Simulation summary

Ca2N2S in C2/c, ε_[010] = -0.8%, uniaxial
functional: DFT-HSE06
remark: doubtful
calculated electronic band gap: 0.20 eV

MgYAu2Cd2 in P-3m1, +1% biaxial strain in the (0001) plane
functional: MS-PBEl
density of states N(E) averaged over approximately E_F ± 0.2 eV: 0.452 states/eV per atom
total energy per atom referenced to zero strain: 2.827 meV atom⁻¹
mean in-plane stress σ_∥ (positive = tensile): 2.006 GPa

Ba2Au2Zn in Immm
functional: PET-OMat-S (machine-learned potential)
volume: 31.2 Å3/atom

Ti2NSb in R3m
functional: DFT-r2SCAN
electrical resistivity at 300 K: 22.5 uOhm cm

MgGa2O4 in Cmcm
functional: DFT-HSE06
calculated minimum vertical band gap: 4.885 eV

Ni4MgSb in C2/m
functional: optB86b-vdW
remark: doubtful: it includes the strain energy of another functional's geometry
E_form: -0.11 eV atom⁻¹

Zn3HgSe2STe in Pm
functional: DFT-HSE06
E_form: -0.64 eV atom⁻¹

SrC2-II
functional: DFT-r2SCAN
calculated electronic band gap: 2.52 eV

Ca4Au4As3P in Fmm2
functional: DFT-PBEsol
polycrystalline longitudinal sound velocity: 3.785 km/s
speed of sound (shear waves, polycrystal): 1.970 km/s
Debye temperature from elastic constants: 235.1 K

Li2AgAsS4 in I-42m
functional: DFT-r2SCAN
volume: 20.8 Å3/atom

ZrNbSe4 in I-4m2
functional: DFT-PBEsol
a-axis lattice constant: 5.177 angstrom
lattice constant c: 10.15 angstrom
D_calc: 6.107 g/cm3
mean nearest-neighbour (NN) spacing: 2.591 angstrom
shortest Nb–neighbor distance in the first coordination shell: 2.592 angstrom
distance from niobium to the furthest atom in its first coordination sphere: 2.615 angstrom

Sr3InPO3 in P63/mmc
functional: SevenNet-0 (machine-learned potential)
remark: without LO-TO splitting
ω_max(Γ): 633 1/cm

PdCu2 in Fd-3m
functional: DFT-PBEsol
volume: 12.4 Å3/atom

Sr3Al2Se6 in I4/mmm
functional: vdW-DF-cx
E_form: -1.53 eV atom⁻¹

CaY3 in P-6m2
functional: r2SCAN-L
volume: 34.6 Å3/atom

CsRbCd2P2 in P4mm, +0.8% biaxial strain in the (001) plane
functional: DFT-HSE06
a-axis lattice constant: 4.577 angstrom
lattice constant c: 8.443 angstrom
D_calc: 4.742 g/cm3
mean nearest-neighbour (NN) spacing: 3.004 angstrom
shortest P–neighbor distance in the first coordination shell: 2.735 angstrom
distance from phosphorus to the furthest atom in its first coordination sphere: 2.749 angstrom

HfMo2Se2Te4 in P-6m2
functional: DFT-r2SCAN
calculated electronic band gap: 0.00 eV

B3N2P in C222
functional: DFT-r2SCAN
electron effective mass: 0.36 mₑ

Zn3InAl in P63mc
functional: DFT-r2SCAN
remark: doubtful
lattice constant c: 22.51 angstrom

MnCoF6 in R-3
functional: DFT-r2SCAN
remark: not the ground state
E_form: -2.55 eV atom⁻¹

InGaSb2Se2 in Pm
functional: PET-OMAD-S+D3(BJ) (machine-learned potential)
ω_max(Γ) of the simulation cell: 247.4 1/cm
ΔE_mix vs. Pm InSbSe and Pm GaSbSe: 7.593 meV atom⁻¹

Ga6PAs2Sb3 in P3m1
functional: PET-MAD-S 1.6 (machine-learned potential)
isotropic shear modulus μ (Hill approximation): 35.28 GPa
modulus of elasticity (Hill average): 87.78 GPa
elastic stiffness constant C11: 107.4 GPa
elastic stiffness constant C12: 33.09 GPa
elastic stiffness constant C13: 27.88 GPa
elastic stiffness constant C33: 122.2 GPa

AlGa3AsSb3 in Pmm2
functional: DFT-HSE06
E_form: -0.31 eV atom⁻¹

GeSi6C in P3m1, (0001) plane strained biaxially by +1.5%
functional: SG4
remark: without LO-TO splitting
ω_max(Γ): 627 1/cm